Simulation summary

We ran r2SCAN+rVV10 on the band of the bend of SiH bonded to three Si (mixed with the symmetric Si-C stretch of CH3 bonded to Si; 3 modes per cell) at the reacting site after the step Si-H* + SiMe3Cl → Si-SiMe3* + HCl on H–Si(100)(2×1) with one Si–H bond per dimer atom (1.2 nm² cell) (remark: not checked against measurements; this method's intensities are noisy on Si and Ge, and weak ones by twofold or more; the product may have lower forms) and found that its absolute IR intensity A per cell (E-field perpendicular to the surface) is 6.0 km/mol.
We ran r2SCAN+rVV10 on r2SCAN geometries on an extra Ir atom in amorphous SiO2 (charge 0, mean over cells' lowest sites) (remark: not checked against measurements; a learned potential made the glass) and found that its solution energy referenced to bulk Ir is 4.86 eV and its solution energy (atomic Ir reference) is -2.72 eV.
We ran DD-r2SCAN on a Te-on-O substitution (Te_O) in beta-Ga2O3 (on the O site with 4 Ga neighbours at a mean 2.01 Å, net spin 0 μB at charge +6 and 1 μB at charge +5, in a metastable form at charge +5) (remark: it has rearranged away from the named sites; the same atoms are lower as another defect; one charge is never the lowest (negative U); an unsure charge correction; one vibration describes it poorly; from an extrapolated curve; such barriers missed their lab check, and real ones can be far lower) and found that its non-radiative electron-capture barrier by Marcus theory, starting from charge state +6 is 0.13 eV.
We ran ωB97X-D3(BJ) on gaseous Ru(C4H6)(CO)2⁻ (doublet, anion of: (butadiene)dicarbonylruthenium) and found that its minimum center–ligand bond length r(Ru–C) is 1.868 Å, its maximum centre-to-ligand Ru–C distance is 2.219 Å, its angle C-Ru-C is 96 deg, its smallest C-Ru-C4H6 angle is 126 degrees and its largest C-Ru-C4H6 angle is 130 degrees.
When CHCHCHC adsorbed on the Si-terminated (10-11) surface of hexagonal MoSi2 is calculated with rev-vdW-DF2, the net Bader charge of the adsorbate is -2.86 e, the adsorbate-induced work function change, one adsorbate per 1.07 nm² is -0.61 eV and the wavenumber of the stiffest harmonic adsorbate mode is 3059 cm^-1.
We ran r²SCAN on a F–O defect pair (F_O–O_N) in sinoite (Si2N2O) (charge 0, atom: Si with 1 F at 1.64 Å, 2 N at 1.77 Å and 1 Si at 2.46 Å, 1.1 Å from the defect) and found that its ground-state q_Bader(Si) is 2.21 e and its Si Bader charge variation ΔQ with respect to the perfect lattice is -0.92 e.
When an In atom (bonded to 5 O; 3.68 Å from the defect) at an O vacancy (charge 0; the missing O was bonded to 4 In; nearest metals In at 1.7 Å, In at 2.1 Å, In at 2.2 Å, In at 2.4 Å and Ga at 3.4 Å) in non-crystalline In–Ga–Zn oxide with [In]:[Ga]:[Zn] = 3:1:2 is calculated with LAK on r2SCAN geometries (remark: such values missed their lab check, which had only other elements; a learned potential made the glass; includes a lasting rearrangement of the glass), the ¹¹⁵In quadrupolar coupling constant C_Q is 131 MHz.
We ran r2SCAN+rVV10 on single Mg atom on freestanding 1T-HfSe2 monolayer with one Se vacancy in the top Se layer (where it lands from below) (remark: this method missed its lab check) and found that its vertical displacement from the sheet midplane, upward positive is -2.57 Å.
We ran DFT-LDA on oxygen-deficient antipolar Pbca HfO2 with cation fractions of 6.25% Y and 3.12% Ce compensated by vacancies at 1.56% of the oxygen positions (stress-free, one quasi-random Hf29Y2CeO63 cell) and found that its shortest pseudocubic lattice parameter is 4.982 Å, its intermediate pseudo-cubic cell parameter is 5.041 Å and its largest pseudocubic lattice parameter is 5.192 Å.
We ran scalar-relativistic LDA on a pair of neutral Na and Lu atoms in vacuum (lowest electronic state found, head-on collision, by centre-of-mass energy) (remark: not checked against measurements) and found that its r_min at 1 eV is 2.259 Å, its r_min at 3 eV is 1.921 Å, its r_min at 10 eV is 1.566 Å, its r_min at 30 eV is 1.273 Å, its r_min at 100 eV is 0.969 Å and its r_min at 300 eV is 0.729 Å.
We ran r2SCAN ΔSCF on r2SCAN+rVV10 geometries on a surface Co atom (bonded to 9 Co, and to 2 C of the adsorbate; 0.1 Å above the adsorbate-free surface's top heavy atom; one of 2 alike) beside reacted PhSH (split into C6H5S (on Co) and H (on Co)) on adsorbate-free Co (0001) facet (coverage 1.19 per nm²) (remark: its lab check passed, but had no case like this; other products may be lower; about the mean of a spin-split line) and found that its ΔE_B(Co 2p3/2) relative to the substrate line is -0.05 eV, its initial-state contribution to the Co 2p3/2 core-level shift relative to the substrate peak is -0.09 eV and its final-state contribution to the Co 2p3/2 core-level shift relative to the substrate peak is 0.04 eV.
When interstitial F at the coherent twin boundary on (111) in Ru (space group Fm-3m) is calculated with r²SCAN (remark: not checked against measurements), the segregation energy at the lowest-energy site in the fault (negative = bound) is 0.037 eV and the segregation energy at the lowest-energy site near the fault (negative = bound) is -0.035 eV.